First-principles data

Formula	Case	Method	Remark	Change in oxygen K-edge X-ray absorption onset energy from that of the same atom without the defect [eV]	O K-edge XANES centroid shift (same atom, with defect minus without) [eV]
amorphous In-Ga oxide (In:Ga = 2:1)	O atom (neighbours Ga at 1.81 Å (which has 4 O), In at 2.13 Å (5 O), In at 2.15 Å (7 O); 2.25 Å from the defect) at an O vacancy (charge +2; the missing O was bonded to 2 In and 2 Ga; nearest metals Ga at 2.2 Å, In at 2.6 Å, In at 2.7 Å, Ga at 2.7 Å and Ga at 3.4 Å)	r2SCAN with half a core hole	such values missed their lab check; a learned potential made the glass	0.03	-0.41
amorphous InGaZnO4 of low density (5.24 g/cm³)	O atom (of a hydroxyl; neighbours Ga at 1.93 Å (which has 4 O), In at 2.36 Å (6 O), Zn at 2.44 Å (5 O); H at 0.967 Å; 0.97 Å from the defect) at interstitial H (charge +1; as a hydroxyl; nearest metals Ga at 2.5 Å, Zn at 2.7 Å, In at 2.9 Å, Ga at 3.0 Å and In at 3.0 Å)	LAK with a full core hole on r2SCAN geometries	such values missed their lab check; a learned potential made the glass	1.62	0.73
amorphous Ga-Zn oxide (Ga:Zn = 5:1)	O atom (neighbours Ga at 1.81 Å (which has 4 O), Ga at 1.93 Å (5 O), Zn at 1.97 Å (4 O); 2.85 Å from the defect) at an O vacancy (charge +2; the missing O was bonded to 2 Ga and 1 Zn; nearest metals Ga at 1.6 Å, Ga at 2.4 Å, Zn at 2.8 Å, Ga at 3.4 Å and Ga at 3.6 Å)	r2SCAN with half a core hole	such values missed their lab check; a learned potential made the glass	0.13	-0.11
amorphous In-Zn-O with In:Zn = 5:1	O atom (neighbours Zn at 1.86 Å (which has 4 O), In at 2.03 Å (5 O), In at 2.12 Å (5 O); 2.11 Å from the defect) at an O vacancy (charge +2; the missing O was bonded to 3 In; nearest metals In at 2.1 Å, In at 2.1 Å, In at 2.7 Å, Zn at 3.0 Å and In at 3.8 Å)	r2SCAN with half a core hole	such values missed their lab check; a learned potential made the glass	-0.10	-0.17
amorphous In-Ga-O with In:Ga = 1:5	O atom (neighbours Ga at 1.89 Å (which has 4 O), Ga at 1.90 Å (4 O), Ga at 2.02 Å (4 O); 1.98 Å from the defect) at an O vacancy (charge 0; the missing O was bonded to 3 Ga; nearest metals Ga at 1.5 Å, Ga at 1.7 Å, Ga at 1.9 Å, Ga at 3.6 Å and Ga at 3.6 Å)	LAK with a full core hole on r2SCAN geometries	such values missed their lab check; a learned potential made the glass	-0.13	0.19